{"compound": "H/Mo(110) penetration TS", "system": "H coverage 14.3 nm⁻² (8 per cell), least strongly bound atom between its lowest-energy surface and subsurface (depth ≤ 2.15 Å) sites, others stay on the surface", "method": "rev-vdW-DF2", "remark": "the saddle leads to a state with another adatom moved", "height of H above the clean surface's top atoms [Å]": -0.21, "distance from H to the nearest Mo [Å]": 1.81, "distance from H to the nearest other H of the layer [Å]": 2.40, "Bader charge of H [e]": -0.49}